formula  space group  method  result
InPSeS₃  P1, No. 1  r²SCAN and r²SCAN+rVV10  static dielectric constant 9.0
HfAs₂O₇ (hafnium pyroarsenate)  C2/c, No. 15  r²SCAN  electron Frohlich coupling 2.32; electron polaron binding 155 meV; electron polaron mass 0.84 m_e; mean longitudinal polar phonon 65 meV